Simulation summary

a-SiC:H (42 at.% H, Si40C44H60), reaction Si-CH3 + CH3OH → Si-OCH3 + CH4 of one molecule with one Si-CH3 bond, at a representative 1.89 Å Si–C bond, with the attacked Si coordinated by 4 C, and the leaving C by 3 H and 1 Si at 111°, 111° and 112° to that bond by r2SCAN on r2SCAN+rVV10 geometries (remark: the same calculation in r2SCAN+rVV10 missed its lab check on reaction energies; the glass is a bond-switching model) → reaction energy (from the free gas and the empty glass, with the by-product removed to the gas, negative if favourable) -1.09 eV
reaction Si2H6* → 2 SiH3* on Si-terminated CoSi2(111) precovered with 0.7 iPr-dad per nm², 1.49 nm² cell, iPr-dad: 1,4-diisopropyl-1,4-diazabutadiene by optB88-vdW//rev-vdW-DF2 (remark: not checked against measurements) → reaction energy (each species adsorbed separately) -1.38 eV
the reaction CF2* → CF* + F* on Pt(111) by optB88-vdW//rev-vdW-DF2 (remark: not checked against measurements) → reaction energy (each species adsorbed separately) 0.05 eV
mono-H diamond(100)-(2×1), one H per dimer atom, etch step (*C)2(*CH)CH + F2(g) → (*C)(*CH)CHF + *CF (F2 breaking the C-C back bond), 1.01 nm² supercell by rev-vdW-DF2//r2SCAN+rVV10 (remark: not checked against measurements; other bonds change too) → reaction energy (from the separated reactants to the product) 0.69 eV
amorphous GeS2, reaction Ge-S + HCl → Ge-Cl + H-S of one molecule with one Ge-S bond, at one 2.35 Å bond picked for a low transition state, with the attacked Ge bonded to 2 S, and the leaving S to 2 Ge at an angle of 83° to the bond by r2SCAN+rVV10 (remark: this method missed its lab check on reaction energies; a learned potential made the glass; the attacked bond doesn't fully break) → reaction energy (from the free gas and the empty glass, negative if favourable) -0.74 eV
reaction TaHCp2* → TaCp2* + H* on N-terminated ε-TaN(10-11) by rev-vdW-DF2 (remark: this method puts whole depositions too far uphill; an adsorbate's ring lies on the surface, and has nearly left its metal) → reaction energy (each species adsorbed separately) -0.60 eV
reaction Hf(cyclo[CCHCHCHCH])Cp(NH)Cl* → Hf(cyclo[CCHCHCHCH])Cp(NH)* + Cl* on Hf/N-terminated HfN(100) by r2SCAN+rVV10//rev-vdW-DF2 (remark: this method puts whole depositions too far uphill) → reaction energy (each species adsorbed separately) -0.52 eV
amorphous As2Se3, reaction Se-Se + HF → Se-F + H-Se of one molecule with one Se-Se bond, mean over 3 typical bonds by rev-vdW-DF2 on r2SCAN+rVV10 geometries (remark: the same calculation in r2SCAN+rVV10 missed its lab check on reaction energies; a learned potential made the glass; many such bonds gave no path; at some sites the attacked bond doesn't fully break) → reaction energy (from the free gas and the empty glass, negative if favourable) 1.14 eV